HfZrO4 (space group I-4m2), (100) surface, 8.0 Å film; DFT (PBE); electron affinity χ: 2.73 eV
CsO3Cl (space group Pmn21), (100) surface, 13.1 Å film; DFT (PBE); electron affinity χ: 1.07 eV
r-boron nitride (space group R3m), 2D slab, N = 4 layers; vdW-DF2 (remark: doubtful); electron affinity χ: 1.58 eV; vs experiment: BN (cubic, F-43m): electron affinity = -0.3 eV
monoclinic indium orthotantalate, (001) face, thickness t = 5.2 Å; DFT (PBEsol); electron affinity χ: 4.21 eV
Sn3S5Se, sheet; HSE06@PBE (remark: doubtful); electron affinity χ: 5.09 eV
sodium lanthanum oxide (NaLaO₂) (space group I4₁/amd), (110) face, thickness t = 5.1 Å; PBE+D3; electron affinity χ: 1.92 eV
trigonal lithium metaniobate, (112̄0) face, thickness t = 5.1 Å; DFT (PBE); electron affinity χ: 2.88 eV; vs experiment: LiNbO3 (R3c): electron affinity = 1.5 eV
cinnabar-type mercury(II) telluride, (101̄0) face, thickness t = 14.3 Å; PBE+D3(BJ); electron affinity χ: 4.49 eV; vs experiment: HgTe (F-43m): electron affinity = 5.5 eV
diamond cubic elemental silicon (space group Fd3̄m), (001) face, 6.8 Å film with H-terminated surfaces; r2SCAN meta-GGA; electron affinity χ: 3.54 eV
InSc₂N₃ (space group P3̄m1), (101̄0) face, thickness t = 11.1 Å; DFT (PBE); electron affinity χ: 3.42 eV
zinc-blende indium monophosphide, (110) face, thickness t = 16.9 Å; DFT (PBEsol); electron affinity χ: 4.35 eV; vs experiment: electron affinity = 4.38 eV (single crystal, (110) face, photoelectric threshold minus gap)
BiCdO₂Cl (space group P2₁/m), 2D slab, N = 2 layers; HSE06@PBE; electron affinity χ: 3.87 eV
GeSi2 (space group C2/c), (001) surface, 12.9 Å film, hydrogen-capped; AM05; electron affinity χ: 3.59 eV
ordered Zn₀.₅Hg₀.₅Se₀.₅Te₀.₅ (space group R3m), (112̄0) face, thickness t = 6.4 Å; DFT (PBEsol); electron affinity χ: 4.07 eV
rhombohedral silver antimony ditelluride, (112̄0) face, thickness t = 4.3 Å; DFT (PBEsol); electron affinity χ: 3.63 eV
zabuyelite (dilithium carbonate), (001) face, thickness t = 8.7 Å; DFT (PBEsol); electron affinity χ: 1.03 eV